At the PBEsol level, the rutile-type chromium(IV) oxide (100) surface (11.0-Å-thick slab) shows an electronic density of states near the Fermi level (within about 0.2 eV) of 0.341 states/eV per atom, a spin polarization near the Fermi level of 99.99 % and a largest atomic spin magnetic moment of 1.723 Bohr magnetons.

According to r2SCAN, the Ti$_2$CS (11$\bar{2}$0) surface (P6$_3$/mmc) (7.9-Å-thick slab) has an electronic density of states near the Fermi level (within about 0.2 eV) of 0.465 states/eV per atom.

At the PBE level, AuIn$_4$ (Ccce) shows an electronic density of states near the Fermi level (within about 0.2 eV) of 0.378 states/eV per atom.

At the PBEsol level, the MoRuN$_2$ (11$\bar{2}$0) surface (P6$_3$/mmc) (4.3-Å-thick slab) shows an electronic density of states near the Fermi level (within about 0.2 eV) of 0.789 states/eV per atom.

At the PBE level, the (001) surface of Ni2CuSn (Cmcm) (8.6 Å film) shows an electronic density of states near the Fermi level (within about 0.2 eV) of 0.604 states/eV per atom.

At the revPBE level, TiCo$_2$Al$_2$ (I4mm) shows an electronic density of states near the Fermi level (within about 0.2 eV) of 0.717 states/eV per atom.

At the PBEsol level, a thin film exposing the (101) face of titanium diantimonide (TiSb$_2$) (≈11 Å thick, Sb → Al substitution at the outermost Sb sites) shows an electronic density of states near the Fermi level (within about 0.2 eV) of 0.581 states/eV per atom.

According to PBE+D2, a 2D form of NbSSe (R3m) (1L) has an electronic density of states near the Fermi level (within about 0.2 eV) of 0.903 states/eV per atom.

At the rSCAN level, a 2D form of ordered FeS$_{0.5}$Se$_{0.5}$ (P4mm) (4-layer-thick film) (remark: doubtful) shows an electronic density of states near the Fermi level (within about 0.2 eV) of 0.570 states/eV per atom.

According to PBE, the LaMnAs (100) surface (P4/nmm) (8.0-Å-thick slab) has an electronic density of states near the Fermi level (within about 0.2 eV) of 0.852 states/eV per atom, a spin polarization near the Fermi level of -24.39 % and a largest atomic spin magnetic moment of 2.129 Bohr magnetons.

At the PBEsol level, the (100) facet of lutetium nickel borocarbide (LuNi$_2$B$_2$C) (I4/mmm) (5.1-Å-thick slab) shows an electronic density of states near the Fermi level (within about 0.2 eV) of 0.492 states/eV per atom.

At the PBEsol level, the ordered Zr$_{0.5}$Ti$_{0.5}$N (10$\bar{1}$0) surface (R$\bar{3}$m) (5.4-Å-thick slab) shows an electronic density of states near the Fermi level (within about 0.2 eV) of 0.569 states/eV per atom.

According to LDA (VWN), the hcp cobalt metal (0001) surface (15.9-Å-thick slab) has an electronic density of states near the Fermi level (within about 0.2 eV) of 0.900 states/eV per atom, a spin polarization near the Fermi level of -61.65 % and a largest atomic spin magnetic moment of 1.699 Bohr magnetons.

At the PBE level, the MnP-type tungsten monophosphide (100) surface (8.6-Å-thick slab) shows an electronic density of states near the Fermi level (within about 0.2 eV) of 0.563 states/eV per atom.

According to r2SCAN+rVV10, the PdNiSi$_2$ (110) surface (Pmm2) (9.1-Å-thick slab) has an electronic density of states near the Fermi level (within about 0.2 eV) of 0.240 states/eV per atom.

At the WC level, TiNbC$_2$ (P4/mmm) shows an electronic density of states near the Fermi level (within about 0.2 eV) of 0.319 states/eV per atom and a mean magnitude of the group velocity on the Fermi surface of 6.416 10⁵ m/s.

At the r2SCAN+rVV10 level, the RuPt (11$\bar{2}$0) surface (P$\bar{6}$m2) (6.8-Å-thick slab) shows an electronic density of states near the Fermi level (within about 0.2 eV) of 1.433 states/eV per atom.

At the PBE level, the (001) surface of Zr2Ti3N5 (C2/m) (19.5 Å film) shows an electronic density of states near the Fermi level (within about 0.2 eV) of 0.451 states/eV per atom.

According to MS2, the RuCoAl$_4$ (11$\bar{2}$0) surface (R$\bar{3}$m) (4.0-Å-thick slab) has an electronic density of states near the Fermi level (within about 0.2 eV) of 0.530 states/eV per atom.

According to PBEsol, the RuIr (110) surface (P4/mmm) (11.4-Å-thick slab) has an electronic density of states near the Fermi level (within about 0.2 eV) of 1.183 states/eV per atom.

At the PBE level, a (001) film of Ta2VC3 (about 14 Å thick ({110} on the underlying cubic axes), with Hf for the outermost Ta) shows an electronic density of states near the Fermi level (within about 0.2 eV) of 0.470 states/eV per atom.

At the vdW-DF level, the (001) surface of PdSi (Pmmn) (15.0 Å film) shows an electronic density of states near the Fermi level (within about 0.2 eV) of 0.178 states/eV per atom.

According to LDA, the FeCo$_3$ (111) surface (Pm$\bar{3}$m) (6.0-Å-thick slab) has an electronic density of states near the Fermi level (within about 0.2 eV) of 1.060 states/eV per atom, a spin polarization near the Fermi level of -59.94 % and a largest atomic spin magnetic moment of 2.635 Bohr magnetons.

According to PBE, the orthorhombic TaNi$_3$ (100) surface (10.6-Å-thick slab) has an electronic density of states near the Fermi level (within about 0.2 eV) of 0.597 states/eV per atom.

According to PBEsol, the AuCuSb$_2$ (10$\bar{1}$0) surface (P$\bar{3}$m1) (7.4-Å-thick slab) has an electronic density of states near the Fermi level (within about 0.2 eV) of 0.278 states/eV per atom.

At the r2SCAN level, the Heusler Ru$_2$TiSn (110) surface (4.4-Å-thick slab) (remark: doubtful) shows an electronic density of states near the Fermi level (within about 0.2 eV) of 0.730 states/eV per atom.

According to LDA, a thin film exposing the (001) face of wolfram (W) (≈14 Å thick, W → Nb substitution at the outermost W sites) has an electronic density of states near the Fermi level (within about 0.2 eV) of 0.922 states/eV per atom.

According to r2SCAN, the ordered PtGe$_{0.5}$Si$_{0.5}$ (100) surface (Pmma) (7.5-Å-thick slab) has an electronic density of states near the Fermi level (within about 0.2 eV) of 0.240 states/eV per atom.

At the LDA level, a 2D form of ScSbSTe$_2$ (R3m) (2-layer-thick film) (remark: doubtful) shows an electronic density of states near the Fermi level (within about 0.2 eV) of 0.246 states/eV per atom.

At the r2SCAN level, the V$_2$CSi (11$\bar{2}$0) surface (R$\bar{3}$m) (7.2-Å-thick slab) shows an electronic density of states near the Fermi level (within about 0.2 eV) of 0.837 states/eV per atom.

According to PBEsol, FeCoPd (I4mm) has an electronic density of states near the Fermi level (within about 0.2 eV) of 1.021 states/eV per atom, a mean magnitude of the group velocity on the Fermi surface of 2.834 10⁵ m/s, a spin polarization near the Fermi level of -67.24 % and a largest atomic spin magnetic moment of 2.747 Bohr magnetons.

According to optB88-vdW, the (10-10) surface of Zr3CN2 (P-3m1) (8.5 Å film) has an electronic density of states near the Fermi level (within about 0.2 eV) of 0.314 states/eV per atom.